Calculated properties

AlIn₄PAs₄ (100) (I4̄m2), t_film = 6.3 Å by HSE → surface energy 0.65 J/m²
Al₂Nb₅TiC₄ (P3m1), tin substituting for niobium (Sn_Nb) (site 2 of 5), 1/20 substitution by HISS → density of states within about 0.4 eV of the Fermi level 0.259 states/eV per atom
Zn₃MgSeSTe₂ (C2) by GGA-PBEsol → mean electron mass 0.12 electron masses
Zr₅C₃Sn₂ (P1̄), neutral zirconium monovacancy (V_Zr) (site 3 of 3), 30-atom supercell by HISS → density of states within about 0.4 eV of the Fermi level 0.259 states/eV per atom
MoSSe, P substituting for Se in a sheet, 1 in 12 by HISS → electron affinity 5.23 eV
Cu₂Ni₂Ru (0001) (R3̄m), t_film = 10.2 Å by vdW-DF3-opt1 (remark: doubtful: it includes the strain energy of another functional's geometry) → surface energy 1.68 J/m²
RhIrBaSi₂ (I4̄m2) by GGA-PBEsol → energy of formation -0.86 eV per atom
Ru₂CaBaO₈ (P1̄), nitrogen substituting for oxygen (N_O) (4-fold site), 1/24 substitution by HSE → substitution energy 3.00 eV